Computed values

Crystal & Symmetry & System & Functional & Remark & Result \\
\hline
Ti4NiRh & P4/mmm & -2% biaxial strain in the (001) plane & r²SCAN-L & doubtful: the average over energy may be far from the value at the Fermi level itself, and can even change the other way & density of states within about 0.2 eV of the Fermi level 0.696 states/eV per atom \\
NSiY$_{3}$ & No. 221 & - & PBEsol & doubtful: two programs disagree under PBEsol & volume 20.1 Å³ per atom \\
Sr4GeSeBr2 & P2/m & on the lattice of Sr4GeSeI2 & PBEsol & - & reflectance at 589 nm 27.61 %; refractive index at 589 nm 2.632; extinction coefficient at 589 nm 1.163; refractive index at 193 nm 1.892; extinction coefficient at 193 nm 1.462 \\
FeMn & No. 65 & biaxial ε$_{∥}$ = +2.4%, (010) plane & PBEsol & doubtful & lattice constant a 3.551 Å; lattice constant b 10.12 Å; lattice constant c 3.556 Å; density 8.633 g/cm³; mean distance to the nearest neighbour 2.433 Å; shortest distance from Mn to its first shell of neighbours 2.436 Å \\
LuNi$_{5}$ & No. 191 & - & PBEsol & - & formation energy -0.32 eV per atom \\
AlCNb$_{2}$ MAX phase & - & uniaxial strain ε = +2.4% along [11$\bar{2}$0] & AM05 & - & density of states within about 0.2 eV of the Fermi level 0.402 states/eV per atom \\
GeTaV & No. 74 & uniaxial strain ε = -0.8% along [100] & PBEsol & - & volume 14.7 Å³ per atom \\
GeSi$_{13}$ & No. 8 & +1.6% uniaxial deformation along [010], cell otherwise fixed & HSE06@PBE & - & theoretical band gap 1.03 eV \\
Al$_{7}$Co$_{2}$Nb$_{2}$Ta & No. 8 & - & r2SCAN & - & formation energy -0.23 eV per atom \\
Cu$_{3}$La$_{3}$Sb$_{4}$ & No. 220 & at a pressure of 4 GPa & PBEsol & - & volume 22.1 Å³ per atom \\
C$_{2}$MoNb & No. 174 & - & r2SCAN & - & volume 10.9 Å³ per atom \\
GeSn$_{3}$ & No. 122 & - & MACE-MPA-0 (machine-learned potential) & - & formation energy 0.08 eV per atom \\